Computed values

- Ag2 Cd1 S1 Si1 Te3 (Cm): r²SCAN+rVV10 orbital radius of a hydrogen-like acceptor 5.4 Å, binding energy of a hydrogen-like donor 15.0 meV, orbital radius of a hydrogen-like donor 42.9 Å, static permittivity that screens a point charge 11.2